Simulation summary

The Hf interstitial in diamond cubic elemental silicon (charge +2, spin 1, about C3v symmetry, nucleus: Si with 4 Si at 2.35 to 2.36 Å, 4.53 Å from the atom with the most spin, mean of 6 alike) was studied in PBEsol on HSE06 geometries (remark: the ground state is unsure), where its spin-up minus spin-down electron count in the atom's Voronoi cell equals 0.011 electrons.

A Co-for-Si substitution in 4H-carborundum (#186) (4H polytype, charge 0, spin 1/2, on the hexagonal site of Si, about Cs symmetry, nucleus: Si with 4 C at 1.88 to 1.89 Å, 3.12 Å from the atom with the most spin, mean of 3 alike) was studied in PBEsol on HSE06 geometries (remark: may be spin-contaminated), where its spin-up minus spin-down electron count in the atom's Voronoi cell equals 0.017 electrons.